Task: estimate the HSE06-D3(BJ)//r2SCAN+rVV10 result for the etch step (*Ge)Ge(OH)3 + H2O(g) + NH3(g) → *GeH + Ge(OH)4(g) + NH3(g) (H2O breaking the last Ge-Ge back bond, with NH3 as the proton's relay; once the site has reacted with 2 H2O) on H-covered Ge(111) with one adatom bound to each topmost Ge (1.25 nm² cell) (remark: its k-points omit Γ, so the gap may be too wide; may include the relief of strain in an etched pit).
Answer: calculated band gap E_g of the thin slab after reaction (surface states included, any gas-phase product removed) 1.90 eV, highest occupied energy level of the slab relative to vacuum after the reaction step and removal of any gaseous product -4.88 eV and E_LUMO − E_vac of the slab (after the step, any gaseous product desorbed) -2.99 eV

Q: What does PBE0-D3(BJ)/SMD//B3LYP-D4 with no outer waters give for the aqueous conversion of [Sn(C6H4O2)2(H2O)2] (distorted octahedral, singlet, ligand bound by 4 phenolic O) to [Sn(C6H4O2)(C6H5O2)(OH)(H2O)2] (octahedral, singlet, ligand bound by 3 phenolic O, protonated at phenolic O) (balanced by liquid water; ligand, in any protonation state: catecholate) (remark: not checked against measurements)?
A: The ΔG° at 25 °C is 15.6 kJ/mol.

Task: estimate the r2SCAN on r2SCAN+rVV10 geometries result for an N atom (in a molecule with no bond to the surface; bonded to 2 C and W; accepting an H bond from O; one of 2 alike) of intact adsorbed W(NtBu)2(NMe2)2 on α-cristobalite SiO2(101) with 4.9 single silanols per nm² (coverage 0.61 per nm²).
Answer: ground-state q_Bader(N) -1.26 e, Bader charge on N in the core-hole state, including the charge of the hole -1.19 e, adsorbate Bader electron gain in the core-hole state (overstates charge transfer) 0.09 and range of initial-state N 1s core-level shifts among like atoms (max − min) 0.09 eV

Q: What does DD-r2SCAN give for Lu on Hf's site next to Ti on Hf's site in monoclinic HfO2 (space group P21/c) (in its lowest form at each charge) (remark: not checked against measurements)?
A: The ΔV_rel (q = +1, E_F = E_V) is -0.2 Å^3 and the relaxation volume in charge state +1 with the Fermi level at the conduction band minimum is 1.1 Å^3.

Q: What does PBEsol on HSE06 geometries give for Tc on Ga's site in wurtzite GaN (charge +2, spin 1, about C3v symmetry, nucleus: Tc with 4 N at 1.90 to 1.92 Å, part of the defect and with the most spin) (remark: transition-metal guests' couplings missed their lab check; the orbital term is left out, and may be large)?
A: The ⁹⁹Tc Fermi-contact hyperfine constant is -168 MHz and the ⁹⁹Tc dipolar hyperfine constant b (A∥ = a + 2b) is 9.82 MHz.

Task: estimate the ωB97X-D3(BJ) (ωB97X-V for some structures) result for the gas-phase ligand exchange RuOF4 + Zn(C2H5)2 → RuO(C2H5)F3 + Zn(C2H5)F.
Answer: activation entropy at 298 K and 1 bar relative to the separated reactants on the singlet surface -175.9 J/(mol K) and ZPE correction to the singlet barrier height measured from the isolated reactants 0.7 kJ/mol

Task: estimate the ωB97M-V/SMD//B3LYP-D4 result for the aqueous cleavage of the Si-N bond of SiF3-NHSiH3 (a cluster model of silicon nitride) by water (2 further explicit waters, in pure water, associative path) (remark: this method missed its lab check).
Answer: electronic energy ΔE of the third reaction intermediate (adduct) measured from the separated reactants -45.8 kJ/mol, electronic energy of TS4 (H transfer) relative to the separated reactants -38.0 kJ/mol, relative electronic energy of intermediate 4 (adduct, separated reactants = 0) -81.9 kJ/mol and electronic energy of the product complex relative to the isolated reactants -115.6 kJ/mol

Task: estimate the harmonic transition-state theory on optB88-vdW//rev-vdW-DF2 result for SiH4(a) → SiH3(a) + H(a) on the Ru(10-15) surface with a preadsorbed oxygen density of 8.9 atoms/nm² (1.35 nm² cell) (remark: the same calculation in rev-vdW-DF2 missed its lab check on clean surfaces' barriers; the layer rearranges into a higher form than its reference, and a lower one may exist; the search may have missed a lower arrangement of the layer; the saddle is mainly another motion than the bond's breaking).
Answer: log10 of the reverse rate constant in s⁻¹ at 300 °C, per site at unit coverages 5.9 and log10(s_r) at 300 °C, with s_r the reactive sticking coefficient without blocking by the layer 0.0

Q: What does RPBE on r2SCAN geometries give for sodium diffusing by the vacancy mechanism in hexagonal Pd2Si (space group P-62m) (on Pd's site, paired with a vacancy of Pd) (remark: the same calculation in r2SCAN missed its lab check)?
A: The extrinsic diffusion activation energy (fixed vacancy concentration) is 0.97 eV.

Q: What does r2SCAN+rVV10 give for monoclinic (P21/c) Hf0.5Zr0.5O2 with Y on 6.25% of the cation sites and Ta on 6.25% of the cation sites (clamped to the polar phase's (001) plane at -2% biaxial strain, in its own lowest orientation, one quasi-random Hf14Zr14Y2Ta2O64 cell)?
A: The average bond length l_av of Y is 2.226 Å.

Task: estimate the HISS result for interstitial O near the interfaces of the HfO2/SiO2/Si(110) structure (0.4 Å into the Si from interface 1, the upper (110) face of Si against SiO2, bonded to 2 Si at charge 0, Fermi level at the VBM of Si, against O2 molecules) (remark: one site in one model; not checked against measurements).
Answer: formation energy of the defect with charge q = 0 -4.00 eV

Task: estimate the r2SCAN+rVV10 result for wz-GaN:Zn,Hf with 16.7% Zn and 16.7% Hf as percentages of all cation sites ((0001) film at 0% biaxial strain, one quasi-random Ga32Zn8Hf8N48 cell, uniform polarization reversal through the layered hexagonal structure) (remark: this method missed its lab check; real films switch at far lower fields).
Answer: forward-switching intrinsic E_c, from the steepest gradient of the energy–polarization path 30.8 MV/cm and intrinsic E_c from the steepest slope of the path (backward) 31.1 MV/cm

Q: What does ωB97M-V/C-PCM//B3LYP-D4 give for cleavage of the Si–O bond in Si(CH3)(OH)2-OSiH3, a molecular model of low-k organosilicate glass, by the F⁻ ion in water (1 further explicit water, etchant at 1 mol/L, associative path) (remark: this method missed its lab check; the change with temperature is unreliable; with so few waters the barrier may be far off)?
A: The log₁₀(k_TST/s⁻¹) per bond (80 °C, [etchant] = 1 M) is 6.6.

Task: estimate the r²SCAN result for H interstitial near the interface between HfO2 and In-terminated InAs(001) (6.2 Å into the InAs from interface 1, the upper cation-terminated (001) face of InAs against HfO2, bonded to 1 As at charge +1, bonded to 1 In at charge -1) (remark: one site in one model; its depth differs with its charge; the same calculation in HSE06 missed its lab check).
Answer: effective electron correlation energy, U_eff, of the defect in charge state 0 -0.57 eV

Task: estimate the r²SCAN result for an O vacancy in the interfacial region of orthorhombic Hf0.5Zr0.5O2(100) on amorphous Al2O3 (0.1 Å into the amorphous Al2O3 from interface 2, at a site bonded to 2 Al + 1 Hf + 1 Zr) (remark: one site in one model; a lower structure may be missing; the same calculation in HSE06 missed its lab check).
Answer: effective electron correlation energy, U_eff, of the defect in charge state +1 -0.20 eV

Task: estimate the PBEsol on HSE06 geometries result for the Cl_O-Ga_Al complex in sapphire (Al2O3) (charge 0, spin 1/2, about C1 symmetry, nucleus: Ga with 3 O at 1.90 to 2.03 Å and 1 Cl at 2.43 Å, part of the defect and with the most spin) (remark: this charge is never the stable one).
Answer: ⁶⁹Ga quadrupolar coupling constant C_Q 39.7 MHz and net spin within the atom's Voronoi cell 0.407 electrons

Task: estimate the DD-RSH-CAM result for the point defect P_Zn in cubic MgZn3Se4 (space group P-43m) (an ordered alloy) (remark: a charge may not be stable).
Answer: charge-state transition level (3+/2+) referenced to the VBM 0.82 eV, charge-state transition level (3+/2+) under the CBM 2.55 eV, charge-state transition level (2+/+) referenced to the VBM 0.94 eV, charge-state transition level (2+/+) under the CBM 2.43 eV, charge-state transition level (−/2−) referenced to the VBM 3.18 eV and charge-state transition level (−/2−) under the CBM 0.20 eV

Q: What does ωB97M-V/SMD//B3LYP-D4 give for the first intermediate in the aqueous cleavage of the Si-Si bond of Si(SiH3)F2-SiH3 (a cluster model of silicon) by F⁻ (4 further explicit waters, etchant at 1 mol/L, associative path; at this point: adduct)?
A: The Si-Si Wiberg bond order (bond to the leaving group) is 0.92, the IAO net charge q(Si) of the central atom is 1.22 e and the intrinsic atomic orbital (IAO) charge of the departing silicon is 0.30 e.

Task: estimate the r2SCAN+rVV10//rev-vdW-DF2 result for SiH3Cl on Si-terminated MnP-type RhSi(011) (cell axes b < a < c) pre-covered with 12.6 Si/nm² (1.58 nm² cell) (remark: the same calculation in rev-vdW-DF2 missed its lab check on clean surfaces; an adsorbed state may be short-lived; the search may have missed a lower arrangement of the layer; the clean surface was searched harder than the layer; it binds differently on the clean surface).
Answer: ΔE_ads relative to the clean surface (positive = weaker adsorption) 0.33 eV

Q: What does HSE06 on r2SCAN geometries give for a Ga atom (bonded to 4 O at 1.81 to 1.86 Å) in amorphous Ga2O3 (defect-free, quenched sample 5) (remark: such values missed their lab check; a learned potential made the glass)?
A: The C_Q (e²qQ/h) of ⁷¹Ga is 11.4 MHz.

Task: estimate the RPBE on rescaled rev-vdW-DF2 geometries result for the atomic P adsorbate on the Al-terminated NiAl (100) facet (1.5 P atoms/nm², most stable site) (remark: the same calculation in rev-vdW-DF2 missed its lab check on pure metals; the clean slab may be magnetic).
Answer: binding energy of P to the surface with respect to gaseous PH3 minus 3/2 H2 (negative when exothermic) -1.66 eV

Q: What does harmonic transition-state theory on optB88-vdW//rev-vdW-DF2 give for the reaction HfCp2NCl* + H* → HfCp2N* + HCl* on Hf/N-terminated HfN(100) (remark: the same calculation in rev-vdW-DF2 missed its lab check on barriers; a much lower path may exist; only an estimate, as no saddle converged; a reactant or product has no intact minimum)?
A: The log10 of the forward rate constant in s⁻¹ at 200 °C, per site at unit coverages is -24.6, the log10 of the forward rate constant in s⁻¹ at 300 °C, per site at unit coverages is -18.0 and the log10 of the forward rate constant in s⁻¹ at 400 °C, per site at unit coverages is -13.3.

Q: What does r²SCAN give for bismuth diffusing by the vacancy mechanism in tetragonal Ru2Al3 (space group I4/mmm) (on Al's site, paired with a vacancy of Al) (remark: this method missed its lab check; an upper bound)?
A: The extrinsic diffusion activation energy (fixed vacancy concentration) is 1.06 eV.

Q: What does r²SCAN give for an O atom (bonded to 4 In; 3.55 Å from the defect) at an O vacancy (charge 0; the missing O was bonded to 4 In; nearest metals In at 1.9 Å, In at 2.2 Å, In at 2.3 Å, In at 2.7 Å and In at 3.9 Å) in amorphous 4:1:1 indium-gallium-zinc oxide (remark: such values missed their lab check; a learned potential made the glass)?
A: The electric quadrupole coupling constant C_Q of the O-17 nucleus is 2.60 MHz and the electric field gradient asymmetry parameter is 0.86.

Task: estimate the DD-r2SCAN result for the As_Si-S_C complex in 4H-SiC (in its lowest form at each charge) (remark: not checked against measurements).
Answer: min eig(P_ij), elastic dipole tensor, q = +1, E_F − E_VBM = 0 (positive for expansion) 20.6 eV, middle principal elastic dipole moment at charge +1, Fermi level at VBM (sign convention: positive expands the crystal) 20.6 eV and P_max(q = +1, E_F = E_VBM), largest eigenvalue of the elastic dipole tensor (positive = expansion) 22.5 eV

Task: estimate the PBEsol ΔSCF on r2SCAN geometries result for an N atom (bonded to 5 Ti at 2.06 to 2.10 Å; 3.0 Å from the defect's centre; 4.3 Å into the electrode from the electrode's other outer plane) at an N vacancy (4.3 Å into the electrode from the electrode's outer plane) in a stack of TiN(001)–amorphous HfO2–TiN(001) junction with O added at an areal density of 5.2 nm⁻² (remark: atoms' shifts narrowly missed their lab check; one small model of the interface; the stack has a lower, rebuilt form; includes a wider rearrangement of the stack).
Answer: defect-induced shift in the N 1s binding energy of the same atom -0.65 eV, N 1s core-level shift in the initial-state approximation, with respect to the same atom in the absence of the defect -0.54 eV and N 1s ΔBE, final-state part (with defect minus without, same atom) -0.11 eV

Q: What does RPBE on r2SCAN+rVV10 geometries give for one gallium atom on free-standing monolayer 1H-MoSe2 with a vacancy of one molybdenum and all its six selenium neighbours (remark: the same calculation in r2SCAN+rVV10 missed its lab check; the empty opening is metastable)?
A: The E_ads at the most favorable site, referenced to the isolated atom, positive for binding is 4.82 eV and the most favorable site energy, adatom on the perfect sheet as reference is -4.24 eV.

Task: estimate the LAK on r2SCAN geometries result for an O atom (bonded to 3 Ga; 3.21 Å from the defect) at interstitial H (charge -1; as a hydroxyl; nearest metals Ga at 2.3 Å, Ga at 2.3 Å, Zn at 3.0 Å, Ga at 3.0 Å and Ga at 3.1 Å) in amorphous ternary oxide containing gallium and zinc in a mole ratio of 5 to 1 (remark: such values missed their lab check; a learned potential made the glass; the structure isn't a minimum in HSE06; metals trap two of the electrons).
Answer: electric quadrupole coupling constant C_Q of the O-17 nucleus 5.51 MHz

Task: estimate the r2SCAN ΔSCF on HSE06 geometries result for a Si atom (bonded to 3 O at 1.61 to 1.62 Å and 1 Si at 2.33 Å; 1.2 Å from the defect's centre; 5.7 Å into the amorphous SiO2 from the interface) at an O vacancy (charge 0; 5.8 Å into the amorphous SiO2 from the interface) in a stack of orthorhombic Hf0.5Zr0.5O2(100) slab supported on non-crystalline SiO2 (remark: atoms' shifts narrowly missed their lab check; one small model of the interface; the alloy is an ordered stand-in; the frozen core made Si's shifts 12% too large in test molecules).
Answer: Si 2p core-level shift with respect to the mean binding energy in the interior of a-SiO2 without the defect -0.89 eV

Q: What does DD-r2SCAN give for vanadium substituting for lanthanum in hexagonal La2O3 (net spin 2 μB at charge 0 and 3 μB at charge -1) (remark: one vibration describes it poorly; from an extrapolated curve; such barriers missed their lab check, and real ones can be far lower)?
A: The E_b,n (classical, CC diagram, q = 0 before capture) is 0.04 eV and the Marcus-theory energy barrier to electron capture, initial charge 0 is 0.06 eV.

Task: estimate the HSE result for substitutional Cl on the O site in amorphous In-Zn-O (In:Zn = 2:1) (at an O site originally bonded to Zn at 1.87 Å, In at 2.04 Å, Zn at 2.05 Å) (remark: a learned potential made the glass; not checked against measurements; one site in one model; includes a lasting rearrangement of the glass).
Answer: reaction energy ΔE for V_O (charge 0) + ½Cl2 → filled site (charge +1) with E_F at the conduction band minimum (negative if favourable) -2.40 eV and reaction energy ΔE for V_O (charge +2) + ½Cl2 → filled site (charge +1) with E_F at the conduction band minimum (negative if favourable) -3.26 eV

Q: What does r2SCAN+rVV10 give for a surface C atom (bonded to 3 C, and to O of the adsorbate; 0.1 Å above the adsorbate-free surface's top heavy atom) beside reacted acetylacetone (enol) (split into C5H7O2 (on C) and H (on C)) on hydrogen-free diamond(100) (2×1) symmetric-dimer surface (coverage 0.99 per nm²) (remark: other products may be lower)?
A: The min. C-C bond distance is 1.54 Å, the upper end of the C–C bond-length range is 1.62 Å and the substrate–adsorbate bond distance d(C–O) is 1.41 Å.